First-principles data

formula & space group & system & functional & result & measured \\
\hline
TaTi3C2Ge2 & Pmm2 & - & WC & reflectance at 589 nm 47.59 %; refractive index at 589 nm 3.685; extinction coefficient at 589 nm 2.485; refractive index at 193 nm 1.454; extinction coefficient at 193 nm 2.459 & - \\
HfNi3 & Pmmn & - & r2SCAN-L & volume 12.9 Å³/atom & - \\
ZrSi2 & P6222 & - & DFT-r2SCAN & formation energy -0.50 eV/atom & ZrSi2 (orthorhombic, Cmcm): formation enthalpy -159.4 kJ/mol (298 K) \\
cubic RuNiPtIn & F$\bar{4}$3m, #216 & - & MACE-MPA-0 (machine-learned potential) & elastic constant C11 159.1 GPa; elastic constant C12 189.8 GPa; elastic constant C44 98.35 GPa & - \\
tetragonal lanthanum bismuthide (LaBi) & P4/mmm, #123 & pressurized to 4.5 GPa & DFT-PBEsol & computed band gap 0.00 eV & LaBi (NaCl type, Fm-3m) at ambient pressure: band gap 0 eV (a metal, no gap) \\
CsCuBr3 & I4/mmm & - & PBEsol+DMFT & largest lasting moment of a d shell in the paramagnet 0.010 μB; largest instantaneous moment of a d shell 0.439 μB & - \\
orthorhombic Sr$_{3}$LaRuZnO$_{8}$ & Amm2, #38 & (100) biaxial strain, ε = +0.8% & DFT-r2SCAN & net magnetic moment 0.21 μB/atom & - \\
hexagonal Au$_{5}$Zn & P$\bar{6}$2m, #189 & under uniaxial strain of -1.5% in the [0001] direction & optB88-vdW & computed band gap 0.00 eV & - \\
monoclinic CoNi$_{2}$Cu$_{3}$Al$_{6}$ & Pm, #6 & - & DFT-r2SCAN & density of states within about 0.4 eV of the Fermi level 0.267 states/eV per atom; spin polarisation near the Fermi level -2.61 %; largest spin moment on one atom 0.791 μB & - \\
monoclinic VZr$_{5}$C$_{6}$ & C2/m, #12 & in the HfZr$_{5}$C$_{6}$ lattice & DFT-PBEsol & density of states within about 0.4 eV of the Fermi level 0.299 states/eV per atom & - \\
tetragonal SrCaCu$_{2}$O$_{4}$ & I4/mmm, #139 & - & DFT-r2SCAN & volume 12.5 Å³/atom & - \\
rhombohedral SnCd$_{3}$SeTe$_{3}$ & R3m, #160 & - & PET-OMAD-S (machine-learned potential) & elastic constant C11 38.54 GPa; elastic constant C12 45.79 GPa; elastic constant C13 30.71 GPa; elastic constant C33 39.62 GPa; elastic constant C44 -15.77 GPa & - \\